Computed values

Cs3Ag2Cl2Br3 in I4/mmm (uniaxial strain ε = -2% along [110]) was studied in rev-vdW-DF2, where its E_strain equals 1.675 meV/atom and its σ (uniaxial, tension positive) equals -0.738 GPa.
B2NP in R3m (-0.75% (0001) biaxial strain) was studied in SevenNet-l3i5 (machine-learned potential), where its E_strain equals 1.562 meV/atom and its average in-plane normal stress (+ tensile, − compressive) equals -4.007 GPa.